Simulation summary

Crystal; System; Theory; Remark; Result
IrAl (CsCl prototype), Σ3 (111)[11̄0] symmetric tilt grain boundary, Zn on Al site; substituting on the most open Al site, one solute atom per 0.62 nm²; r2SCAN; not checked against measurements; segregation energy from a substitutional site in bulk IrAl (negative if bound) 0.25 eV
S substituting for Ir at the coincidence interface of IrAl(110) with Ta-terminated WC-type TaN(0001); one solute atom per 1.14 nm², matched at 9:16 surface cells, rotated by 5.9°, TaN strained by -0.4% and -4.2%; r2SCAN; "not checked against measurements; an idealized interface, with no sites tried inside the TaN"; segregation energy from a substitutional site in bulk IrAl (negative if bound) (most stable site) -2.01 eV
cobalt substituted for aluminum at the coincidence interface of IrAl(110) and oxygen-terminated alpha-quartz SiO₂(0001); one solute atom per 1.27 nm², matched at 10:6 surface cells, rotated by 0°, SiO2 strained by 1.4% and -0.6%; PBEsol; "not checked against measurements; an idealized interface, with no sites tried inside the SiO2; the partner has distorted"; segregation energy from a substitutional site in bulk IrAl (negative if bound) (most stable site) 0.56 eV